amorphous Se-Ge-As-S (29 at.% Ge, 24 at.% As and 12.2 at.% S, balance Se) was studied in a learned potential, where its mass density ρ_m equals 4.162 g cm⁻³, its atom density equals 35.593 atoms/nm³ and its MCN equals 2.827.